Formula; Space group; Case; Theory; Remark; Result
potassium niobium fluoride (K2Nb3F9); C2/m; (11-2) surface; r2SCAN; -; surface formation energy 0.21 J/m²
lanthanum nickel germanide (LaNi3Ge2); Imma; (211) surface, no spin; r2SCAN; -; surface formation energy 1.12 J/m²
barium palladium silicide (BaPdSi3); I4mm; (110) surface; r2SCAN; -; work function 3.44 eV
LuInO3; Ibca; neutral Lu vacancy; r2SCAN; -; net moment change per monovacancy (ΔM_vac) 1 μ_B
SrCa3O4; Cmmm; -; HSE06; -; computed smallest direct gap 5.09 eV
FeIn3Ti2O10; P21; -; r2SCAN+U; -; V/N 11.4 Å³/atom
ThNiSn intermetallic; F-43m; neutral nickel monovacancy; r2SCAN; -; net moment change per monovacancy (ΔM_vac) 0.00 μ_B
Ag16OsTa15O48; R-3; (01-12) surface; r2SCAN; may be polar; surface formation energy 1.30 J/m²